First-principles data

crystal  case  theory  remark  result
amorphous In-Ga-Zn oxide (In:Ga:Zn = 3:2:1)  O atom (bonded to 4 In at 2.09 to 2.33 Å), defect-free, quenched sample 8  r2SCAN with semicore states  such values missed their lab check; a learned potential made the glass  quadrupole coupling C_Q of ¹⁷O 3.26 MHz
In-Ga-Zn oxide (amorphous, 1:4:1 metal atomic ratio)  O atom (bonded to 3 Ga; 3.96 Å from the defect) at interstitial H (charge +1; as a hydroxyl; nearest metals Zn at 2.5 Å, Ga at 2.6 Å, In at 2.6 Å, Ga at 2.8 Å and Ga at 2.8 Å)  r2SCAN meta-GGA  such values missed their lab check; a learned potential made the glass; includes a lasting rearrangement of the glass  quadrupole coupling C_Q of ¹⁷O 5.09 MHz; field-gradient asymmetry η 0.83
In-Ga-Zn oxide (amorphous, 2:1:3 metal atomic ratio)  O atom (bonded to 1 In, 1 Ga and 1 Zn at 1.84 to 2.12 Å), defect-free, melt-quenched sample 7  LAK on r2SCAN geometries  such values missed their lab check; a learned potential made the glass  quadrupole coupling C_Q of ¹⁷O 4.43 MHz
In-Ga-Zn oxide (amorphous, 5:1:3 metal atomic ratio)  O atom (bonded to 2 In and 1 Ga at 1.81 to 2.20 Å), defect-free, melt-quenched sample 5  LAK on r2SCAN geometries  such values missed their lab check; a learned potential made the glass  quadrupole coupling C_Q of ¹⁷O 5.01 MHz